Computed values

Calculations on CsNaTcCl6 (space group #163) with r2SCAN+rVV10 yield a mean atoms-in-molecules (AIM) charge on Cs of 0.90 e, a mean atoms-in-molecules (AIM) charge on Na of 0.88 e, a mean atoms-in-molecules (AIM) charge on Tc of 1.75 e and a mean atoms-in-molecules (AIM) charge on Cl of -0.59 e. Calculations on Mg6NiBi2 (space group P-62m) with DFT (r2SCAN) yield a N(EF) of 0.13 per eV per atom. With r2SCAN+U, we obtain for K2LiVF6 (space group Fm-3m) a m(V) of 1.54 Bohr magnetons. Calculations on Li2AgBiF6 (space group #146) with DFT (r2SCAN) yield an electron effective mass for density of states calculations of 0.87 m0, an effective density of states in the conduction band at 300 K of 2e+19 cm^-3, a gap to the next-higher conduction band of 1.99 eV, a hole effective mass of 13 m0, a DOS effective mass m*_DOS (holes) of 30 m0 and a NV (300 K) of 4.1e+21 cm^-3. Calculations on Tl2InAlSe4 (space group C2) with r2SCAN+rVV10 yield an Al NQCC (absolute value) of 6.71 MHz and a highest nuclear quadrupole resonance frequency of aluminum of 2.00 MHz. Calculations on Ni4PdAlP (space group #123) with DFT (r2SCAN) yield a number of 3d electrons per nickel atom in filled states of 8.9, a DOS-weighted average of E − EF over occupied Ni 3d states of -2.13 eV, a number of 4d electrons per palladium atom in filled states of 9.3, a DOS-weighted average of E − EF over occupied Pd 4d states of -4.03 eV, a number of 3p electrons per aluminum atom in filled states of 2.3 and a DOS-weighted average of E − EF over occupied Al 3p states of -4.25 eV. With DFT (r2SCAN), we obtain for Ni7GaB2 (space group #139) an EFG tensor eigenvalue Vzz for Ga of -0.37 ×10²¹ V/m², an asymmetry parameter of the electric field gradient at Ga of 0.00, a Ga NQCC (absolute value) of 1.52 MHz, a highest nuclear quadrupole resonance frequency of gallium of 0.761 MHz, an EFG tensor eigenvalue Vzz for B of 0.17 ×10²¹ V/m² and an asymmetry parameter of the electric field gradient at B of 0.00. Calculations on Ni2ScGeO6 (space group #1) with r2SCAN+U yield a G of 93.6 GPa, a Young's modulus of elasticity of 244 GPa, a ν of 0.30, a theoretical density of 5.51 g/cc, a bulk modulus under hydrostatic loading of 204 GPa and a universal anisotropy index A^U of 0.20.